Simulation summary

| compound | symmetry | theory | remark | theoretical energy band gap [eV] |
|---|---|---|---|---|
| PbPaBr₆ | R-3 | HSE06 | - | 3.07 |
| CuCr₄RhSe₈ | F-43m | HSE06 | - | 0.00 |
| Y₆CrGe₂S₁₄ | P1 | HSE06 | - | 1.72 |
| Cs₄UCl₇ | C2/m | HSE06 | - | 2.82 |
| Cs₂Sb₂B₂O₇ | P-3m1 | HSE06 | - | 4.18 |
| Pt₂AgZn | R-3m | r²SCAN | - | 0.00 |
| HoSeF | Pnma | HSE06 | 4f levels left out | 2.88 |
| Na₃LaEr₂S₆ | C2/m | HSE06 | 4f levels left out | 3.34 |
| C₁₅H₁₁BF₂N₂ | C2/c | HSE06 | - | 2.33 |
| BaCuP₂ | P2/m | HSE06 | - | 0.00 |
| LaRh₂GaSn | P4/nmm | HSE06 | - | 0.00 |
| Tl₂BeSiTe₄ | I-42m | HSE06 | - | 0.75 |